DFT results

crystal	system	theory	force on SiH at 6.11 fs (positive back toward the surface) [eV/Å]	force on SiH at 12.92 fs (positive back toward the surface) [eV/Å]	force on SiH at 19.96 fs (positive back toward the surface) [eV/Å]	force on SiH at 30.08 fs (positive back toward the surface) [eV/Å]	force on SiH at 42.14 fs (positive back toward the surface) [eV/Å]	force on SiH at 56.86 fs (positive back toward the surface) [eV/Å]
Si0.5Ge0.5(100)-(2×1), with one H on each dimer atom, then modified (added O: 1.6 per nm²)	recoil ejection of SiH from the surface, kick along the outward normal to the group SiH as a whole, which has 2 Si-Ge and 1 Si-O bonds to the surface and whose Si lies 1.36 Å below the highest atom, 1.22 nm² cell at 0 K, one trajectory after a recoil of 11.69 eV	r2SCAN molecular dynamics	4.41	6.11	4.47	3.05	1.55	1.21